Simulation summary

We ran AMSET without the carriers' screening of phonons (r2SCAN's bands fitted to HSE06's, with spin-orbit coupling) on BaMg4SnSb2 [R-3m] (temperature: 900, bands: hse06, carriers: electrons, doping: 19) and found that its Seebeck coefficient with 10¹⁹ electrons per cm³ at 900 K by AMSET is -382 μV/K, its peak power factor with electrons at 900 K by AMSET is 28.3 μW/(cm K²), its peak power factor with electrons at 900 K by AMSET along the best axis is 37.6 μW/(cm K²), its ratio of the best axis's peak power factor with electrons at 900 K by AMSET to the worst axis's at that doping is 3.9 and its peak figure of merit with electrons at 900 K for an assumed lattice is 1.30.